Computed values

compound; space group; functional; resistivity times mean free path along worst axis [×10⁻¹⁶ Ω m²]
Ba2Mg3Zn4; Cmce; r²SCAN; 28.6
Zr4Ti2C3Sb3; C2/c; r²SCAN; 27.4